First-principles data

## MnFeO3 (R3)
DFT (r2SCAN) results
lowest optical phonon at the zone centre (negative if imaginary): 148.2 cm⁻¹